Simulation summary

With RPBE, we obtain for Ti at the Σ7 (321)[-111] symmetric tilt grain boundary in bcc Mo (one solute atom per 0.93 nm²) (remark: the same calculation in r2SCAN missed its lab check) a segregation energy from a substitutional site in bulk Mo (negative if bound) (most stable site) of 0.00 eV.
With scalar-relativistic r²SCAN, we obtain for the isolated neutral F–Ni diatomic system (lowest-energy state found, zero impact parameter, as a function of c.m. collision energy) (remark: not checked against measurements) a distance of closest approach (at 1000 eV) of 0.3956 Å and a distance of closest approach (at 3000 eV) of 0.2521 Å.
Calculations on the gas-phase ion-pair formation e⁻ + C2HCl3 → CCl2CCl⁺ + H⁻ + e⁻ (parent molecule: trichloroethylene) with B2GP-PLYP-D3(BJ)//ωB97X-D3(BJ) (remark: not checked against measurements) yield a thermochemical threshold energy at 0 K of 12.88 eV.
Calculations on an O atom (bonded to 2 In and 1 Ga; 3.28 Å from the defect) at an O vacancy (charge +2; the missing O was bonded to 1 In and 2 Ga; nearest metals Ga at 2.1 Å, In at 2.3 Å, Ga at 2.8 Å, In at 3.4 Å and Ga at 3.4 Å) in non-crystalline In-Ga oxide of metal composition In:Ga = 3:1 with DFT-r2SCAN (remark: such values missed their lab check; a learned potential made the glass; includes a lasting rearrangement of the glass) yield a quadrupole coupling C_Q of ¹⁷O of 5.78 MHz and a field-gradient asymmetry η of 0.34.
Calculations on a Ga atom (bonded to 5 O at 1.82 to 2.10 Å) in non-crystalline In–Ga–Zn oxide with [In]:[Ga]:[Zn] = 2:1:3 (defect-free, melt-quenched sample 1) with LAK on r²SCAN geometries (remark: such values missed their lab check; a learned potential made the glass) yield a quadrupole coupling C_Q of ⁷¹Ga of 18.8 MHz.
With rev-vdW-DF2//r²SCAN+rVV10, we obtain for a full inhibitor layer of aniline (bound by aniline → C6H6N* + H*, opening a bond of the surface) on F/NH-terminated amorphous Si3N4 (4.3 F nm⁻², 4.3 NH nm⁻²) (surface cell area 1.16 nm², 3.4 molecules nm⁻²) (remark: r2SCAN+rVV10 missed its lab check on layers' densities and losses; one patch of a glass that a learned potential made; the slab has a lower form; this layer may not form) a mean reaction energy per molecule of -1.07 eV and a reaction energy of putting back the most weakly held molecule of -0.82 eV.
With B2GP-PLYP-D3(BJ)//ωB97X-D3(BJ), we obtain for the reaction SiHClBr2(g) + e⁻ → SiHClBr(g) + Br⁻(g) (remark: not checked against measurements) a thermochemical threshold energy at 0 K of 0.64 eV.
Calculations on gaseous AlMe2(OAc) (name: (acetato)dimethylaluminium) with CCSD(T)//ωB97X-D3(BJ) (remark: not checked against measurements) yield a vertical ionization energy of 9.86 eV and an adiabatic ionization energy of 8.92 eV.
With optB88-vdW//rev-vdW-DF2, we obtain for the elementary step CH3O* + * → CH3* + O* on Ir(211) (remark: not checked against measurements) a reaction energy (each species adsorbed separately) of -0.63 eV.
With r²SCAN ΔSCF on r²SCAN+rVV10 geometries, we obtain for a surface Ru atom (bonded to 6 Al and 4 Ru, and to F and Si of the adsorbate; level with the adsorbate-free surface's top heavy atom) beside intact adsorbed SiF4 on bare RuAl(110) (coverage 1.00 per nm²) (remark: its lab check passed, but had no case like this; partly dissociated, with a bond stretched by over 18%; its calibration, in a metal, may not carry over; at best metastable, as a reacted form is lower) a core-level Ru 3d5/2 binding energy (from the Fermi level, calibrated to one measured line) of 278.56 eV.
With ωB97M-V/SMD//B3LYP-D4 with no outer waters, we obtain for aqueous C2H4N3⁺ (singlet, protonated at ring N ×2; ligand, in any protonation state: 1,2,4-triazole) a HOMO energy of -11.371 eV, a LUMO energy (may be a diffuse state) of 1.143 eV, a continuum solvation energy of -293.7 kJ/mol and a dipole moment (about the center of mass) of 5.11 D.
With r²SCAN+rVV10, we obtain for a 0°-aligned MoSe2/MoSe2 bilayer (bottom layer AbA, top layer BcB) (site letters run upward, anions uppercase, doped between two symmetric gate electrodes, Fermi statistics at 300 K, nuclei fixed, step = V_above − V_below with each vacuum potential extrapolated to mid-height between the outermost atoms) (remark: this method missed its lab check) an electrostatic potential step with 3×10¹³ holes per cm² of -34.0 mV, an electrostatic potential step with 1×10¹³ holes per cm² of -43.0 mV, an electrostatic potential step with 0.3×10¹³ holes per cm² of -46.8 mV, an electrostatic potential step with no carriers of -48.5 mV, an electrostatic potential step with 0.3×10¹³ electrons per cm² of -40.0 mV and an electrostatic potential step with 1×10¹³ electrons per cm² of -28.7 mV.
With HSE06 on r²SCAN+rVV10 geometries, we obtain for a bilayer heterojunction with a MoS2 top layer and a polar CuBiP2S6 bottom layer (2×2 on 1×1 supercell, polar layer strained to match, polarization pointing away from MoS2, which sits on the Cu-free side) (remark: not checked against measurements) a calculated band gap of 2.10 eV.
Calculations on AlMe2Cl adsorbed on α-cristobalite SiO2(101) with 4.9 Si-CH3 per nm² (coverage 0.61 per nm², intact) with r²SCAN+rVV10 yield a deformation energy of the surface of 0.59 eV, a deformation energy of the adsorbate of 0.43 eV, an interaction energy of the deformed adsorbate and surface of -1.47 eV and a nonlocal dispersion term of the adsorption energy of -0.41 eV.
Calculations on the gas-phase dissociative ionization e⁻ + In(vinyl)2 → In(vinyl)⁺ + C2H3 + 2 e⁻ with CCSD(T)//ωB97X-D3(BJ) (remark: not checked against measurements) yield a thermochemical threshold energy at 0 K of 8.91 eV.
Calculations on antipolar Hf0.5Zr0.5O2 (orthorhombic, Pbca, No. 61) with site occupancies of 12.5% La (cation) and 6.25% F (anion) (σ = 0, single SQS configuration, Hf14Zr14La4O60F4) with DFT-PBEsol (remark: not checked against measurements) yield an energy relative to the polar Pca21 phase of -3.7 meV per formula unit.
With DD-r²SCAN, we obtain for a native oxygen interstitial (O_i) in α-Al2O3 (total magnetization (μB): 1 for q = +1, 0 for q = 0) (remark: such values missed their lab check) a vertical emission energy if radiative (electron capture at charge +1) of 6.03 eV, a vertical photoionization energy (electron release from charge 0) of 9.72 eV, a vertical emission energy if radiative (hole capture at charge 0) of 0.43 eV and a vertical photoionization energy (hole release from charge +1) of 4.11 eV.
Calculations on PbTe(110) (space group Fm-3m, cubic) (slab: 16.2 Å, cut: stepped, 2D cell: 6.54 Å × 9.24 Å) with DFT-r2SCAN (remark: on a k-mesh that may miss the band edges) yield a calculated band gap of the slab (with its surface states) of 1.39 eV.
Calculations on transition state 3 for aqueous-phase rupture of the Si–N bond by HF in a Si(NH2)3-N(SiH3)2 cluster representing silicon nitride (3 further explicit waters, etchant at 1 mol/L, associative path; at this point: Si-O forms) with ωB97M-V/SMD//B3LYP-D4 yield a Si-N Wiberg bond order (bond to the leaving group) of 0.66, an intrinsic atomic orbital charge on the central Si of 1.77 e, an intrinsic atomic orbital charge on the leaving N of -1.34 e and a Si-O Wiberg bond order (forming bond) of 0.11.
Calculations on gaseous SiH2(OMe2) (name: (dimethyl ether)dihydridosilicon) with ωB97M-V without VV10//ωB97X-D3(BJ) yield a dipole moment of 4.80 D.
With binary-encounter-Bethe (BEB) theory on Hartree-Fock orbitals with an ωB97M-V threshold, we obtain for gaseous Ga(NEtMe)2 (name: bis(ethylmethylamido)gallium) (remark: not checked against measurements) a total electron-impact ionization cross section at 50 eV of 22.1 Å², a total electron-impact ionization cross section at 70 eV of 23.5 Å², a total electron-impact ionization cross section at 100 eV of 23.0 Å², a total electron-impact ionization cross section at 200 eV of 18.5 Å², a total electron-impact ionization cross section at 500 eV of 11.1 Å² and a total electron-impact ionization cross section at 1000 eV of 6.81 Å².
Calculations on a single adatom of Ru at a step of type A (square microfacet) on Ru(0001), its edge row having Sn in every third site with r²SCAN+rVV10 (remark: this method missed its lab check on metal adatoms; the adatom is metastable, as it's lower once it enters or rearranges the surface; functionals disagree on its spin; the slab's magnetism may be an artefact; the added element's arrangement is assumed) yield an adsorption energy at the step's foot, from the free atom (negative if bound) of -6.312 eV.
Calculations on the gas-phase reaction BH2N(C(CH3)(NCH3))(CH3) → BH2N(C(CH3)(N))(CH3) + CH3 with PBE0-D3(BJ) (remark: not checked against measurements) yield a reaction enthalpy at 298 K of 324.5 kJ/mol and a reaction entropy at 298 K and 1 bar of 146 J/(mol K).
Calculations on the gas-phase reaction Be(NMe2)2 → Be(NMe2) + NMe2 with PBE0-D3(BJ) (remark: not checked against measurements) yield a bond dissociation enthalpy at 298 K of 405.1 kJ/mol and a reaction entropy at 298 K and 1 bar of 187 J/(mol K).
Calculations on fluorine at the arsenic position (F_As) in ZB GaAs (charge +2, atom: As with 4 Ga at 2.39 to 2.49 Å, 4.7 Å from the defect) with r²SCAN ΔSCF (remark: such values missed their lab check; one k-point can split like atoms by about 0.3 eV) yield a core-level As 3d binding-energy shift (relative to the perfect crystal) of 0.57 eV, an initial-state part of the As 3d shift (relative to the perfect crystal) of 0.58 eV and a final-state (screening) part of the As 3d shift (relative to the perfect crystal) of -0.01 eV.
With PBEsol on HSE06 geometries, we obtain for the model's 32 P atoms bonded to two Ga and two In in the In0.5Ga0.5P in a stack of epitaxial In0.5Ga0.5P on GaAs(001) with no misfit strain relaxation (remark: atoms' shifts narrowly missed their lab check; one small model of the interface; the alloy is an ordered stand-in) a mean initial-state P 2p binding-energy shift (relative to the mean line inside the In0.5Ga0.5P) of 0.00 eV, a lowest initial-state P 2p binding-energy shift (relative to the mean line inside the In0.5Ga0.5P) of 0.00 eV and a highest initial-state P 2p binding-energy shift (relative to the mean line inside the In0.5Ga0.5P) of 0.00 eV.
With r²SCAN+rVV10, we obtain for initially bare monoclinic ZrO2(-111), after replacing 5.3 O per nm² by 2 F each (1.33 nm² cell) a number of broken back bonds in the cell of 0.0.
Calculations on the gas-phase reaction Sc(Me-amd)Cp2 → Sc(CH3)Cp2 + CH3NCNCH3 (Me-amd: N,N'-dimethylacetamidinate) with ωB97M(2)//PBE0-D3(BJ) (remark: not checked against measurements) yield a reaction enthalpy at 298 K of 303.8 kJ/mol.
Calculations on gaseous HfH (name: hafnium monohydride) with binary-encounter-Bethe (BEB) theory on Hartree-Fock orbitals with an ωB97M-V threshold (remark: not checked against measurements; its ionization threshold is unsure; Hartree-Fock's electronic state may differ from DFT's) yield a total electron-impact ionization cross section at 8 eV of 0.451 Å², a total electron-impact ionization cross section at 10 eV of 1.59 Å², a total electron-impact ionization cross section at 12 eV of 2.61 Å², a total electron-impact ionization cross section at 15 eV of 4.05 Å², a total electron-impact ionization cross section at 20 eV of 5.57 Å² and a total electron-impact ionization cross section at 30 eV of 6.83 Å².
Calculations on the gas-phase reaction RuCp2 + Si(OH)(NH2)3 → Ru(OSi(NH2)3)Cp + CpH (second reactant: a molecular model of a silanol on nitride; surface modeled: silicon nitride) with ωB97X-D3(BJ) yield a H-C distance (new bond in the second product) of 1.11 Å and a H-C Mayer bond order (new bond in the second product) of 0.92.
With r²SCAN+rVV10, we obtain for a single V adatom on suspended single-layer 1H-MoS2 in which one vertical S pair is replaced by O (where the adatom comes to rest) (remark: this method missed its lab check) a distance from the sheet's mid-plane of 2.25 Å.
With a collision-limit estimate on r²SCAN-D4//PBE0-D3(BJ), we obtain for the gas-phase reaction SiF3(NH2) → SiF3 + NH2 (remark: not checked against measurements) a log10 of an upper bound on the high-pressure rate constant in s⁻¹ (200 °C) of -33.8, a log10 of an upper bound on the high-pressure rate constant in s⁻¹ (300 °C) of -24.8 and a log10 of an upper bound on the high-pressure rate constant in s⁻¹ (400 °C) of -18.5.